We ran r²SCAN+rVV10 on a gain peak (mostly the antisymmetric N-H stretch of weakly hydrogen-bonded NH2 bonded to Si) in the infrared difference spectrum (after less before, reacting groups only, field normal to the surface, 20 cm-1 line width) of the step N-H* + SiPh(OMe)3 → N-SiPh(OMe)2* + MeOH on β-Si₃N₄(0001) with NH₂ and NH coverages of 6.0 and 6.0 nm⁻² (lateral cell size 1.5 nm²) (remark: not checked against measurements; the product may have lower forms) and found that its IR intensity gain per cell, expressed as a single line of equal peak height is 13 km/mol.
When a gain peak (mostly the antisymmetric N-H stretch of NH2 bonded to Hf) in the infrared difference spectrum (after less before, reacting groups only, field normal to the surface, 20 cm-1 line width) of the step O-HfBr3* + NH3 → O-HfBr2(NH2)* + HBr (earlier: HfBr4 binds at O-H and loses Br as HBr) on SiO₂(101) (α-cristobalite, 4.9 single silanols/nm²) (lateral cell size 1.6 nm²) is calculated with r²SCAN+rVV10 (remark: not checked against measurements; the product may have lower forms), the IR intensity gain per cell, expressed as a single line of equal peak height is 7.8 km/mol.
We ran r²SCAN+rVV10 on a gain peak (mostly the Ge-H stretch of GeH bonded to Ge and two Si) in the infrared difference spectrum (after less before, reacting groups only, field normal to the surface, 20 cm-1 line width) of the step Ge2H6(g) → Ge2H5* + H* (at the two atoms of one dimer (bare Ge and bare Ge)) on bare Si(001) slab with the (2×1) reconstruction (lateral cell size 2.4 nm²) (remark: not checked against measurements; the product may have lower forms) and found that its IR intensity gain per cell, expressed as a single line of equal peak height is 21 km/mol.
We ran r²SCAN+rVV10 on a gain peak (mostly the C-O stretch of CO bonded to W; the lower in wavenumber of 2 such) in the infrared difference spectrum (after less before, reacting groups only, field normal to the surface, 20 cm-1 line width) of the step W(CO)6 → W(CO)5* + CO* on bare Mo(110) (1.1 nm² cell) (remark: not checked against measurements; the product may have lower forms) and found that its IR intensity gain per cell, expressed as a single line of equal peak height is 15 km/mol.